HSE06 + transition-state theory with a kT/h prefactor run on a Si dangling bond (backed by three C) near the interface of SiO2 on 4H-SiC(11-20), 0.8 Å into the 4H-SiC from interface 1, total charge +1, reaction: Si-H + H in a bond of the channel → bare Si + H2 (remark: one path at one site in one model; the bonds that change differ from those named; the H2 is bound to the site; may include a change elsewhere in the stack; this method missed its lab check) finished: log10(kf/s⁻¹) with zero-point energy correction at 125 °C = 1.2, log10(kf/s⁻¹) with zero-point energy correction at 400 °C = 6.2, log10 k_−1 (k_−1 in s⁻¹, reverse step, ZPE-corrected) at 125 °C = 2.7, log10 k_−1 (k_−1 in s⁻¹, reverse step, ZPE-corrected) at 400 °C = 7.1